isolated neutral Be–Ar atom pair, lowest state found, referenced to the free atoms by scalar-relativistic Hartree-Fock (remark: not checked against measurements) -> two-body interaction energy at 2.2 Å separation 1.192 eV, two-body interaction energy at 2.4 Å separation 0.834 eV, two-body interaction energy at 2.6 Å separation 0.566 eV, two-body interaction energy at 2.8 Å separation 0.373 eV, two-body interaction energy at 3 Å separation 0.240 eV, two-body interaction energy at 3.25 Å separation 0.135 eV
CaF2 (Fm-3m), Li-on-Ca substitution by DD-RSH-CAM (remark: the carriers may be the host's own; a charge may not be stable; a further charge may be stable; this method missed its lab check) -> q_max (stable charge states) 1 e